Computed values

Ca8N2Bi2TeSe (Amm2) / DFT (r2SCAN) / conduction-band effective mass: 0.33 m_0